Computed values

Ba2AuSn16 (No. 12) by r²SCAN → formation energy -0.21 eV atom⁻¹
Ta4OsSi3 (No. 140) by r²SCAN → formation energy -0.58 eV atom⁻¹
NaLiMg(O2)2 (Imma) by r2SCANh → formation energy -1.33 eV atom⁻¹
Au2S (No. 224) by r²SCAN → formation energy -0.11 eV atom⁻¹
Ba3GaN3H2 (No. 4) by r²SCAN → formation energy -0.69 eV atom⁻¹
ordered K0.5Na1.5CaSiS4 (No. 3) by HSE → formation energy -1.42 eV atom⁻¹
CuTeCl5 (No. 85) by r2SCAN+U+rVV10 → formation energy -0.68 eV atom⁻¹
Ba2Re2O9 (No. 129) by GGA-PBEsol → formation energy -2.23 eV atom⁻¹
ordered Hg0.25Cd0.5Zn0.25Se (No. 111) by r2SCAN+rVV10 → formation energy -0.62 eV atom⁻¹
LiPdBe4 (No. 216) by r²SCAN → formation energy -0.28 eV atom⁻¹
ordered Ba0.5Sr1.5ScGaO5 (No. 4) by r²SCAN → formation energy -3.06 eV atom⁻¹
Zn2GeAs2I2 (P-4m2) by r2SCAN+rVV10 → formation energy -0.39 eV atom⁻¹
RaCu2O4 (Cmmm) by HSE → formation energy -1.19 eV atom⁻¹
BaNiO2 (No. 191) by r2SCAN+U → formation energy -1.92 eV atom⁻¹
BaNiP2O7 (Pnma) by r2SCAN+rVV10 → formation energy -2.49 eV atom⁻¹
CaC2 (No. 194) by HSE06+D3 → formation energy 0.07 eV atom⁻¹ [experimental value: CaC2 (C11, I4/mmm): formation enthalpy = -59.8 kJ/mol (298 K)]
MgPtO3 (No. 14) by r²SCAN → formation energy -1.55 eV atom⁻¹
VO2 (No. 12) by r²SCAN → formation energy -2.57 eV atom⁻¹ [experimental value: VO2 (monoclinic, P21/c): formation enthalpy = -713.8 kJ/mol (298 K)]
Ti3Ta4W12Ru4Os4Sn3 (No. 65) by r²SCAN → formation energy -0.28 eV atom⁻¹
Ge2As2S7 (No. 2) by r²SCAN → formation energy -0.29 eV atom⁻¹
In2SiTe (No. 122) by r2SCAN+rVV10 → formation energy -0.14 eV atom⁻¹
LiAlSi3C4 (No. 186) by r²SCAN → formation energy -0.14 eV atom⁻¹
Be5Si2N6 (Cm) by HSE → formation energy -1.21 eV atom⁻¹
GeSi2Sb (No. 166) by r2SCAN+D4 → formation energy 0.07 eV atom⁻¹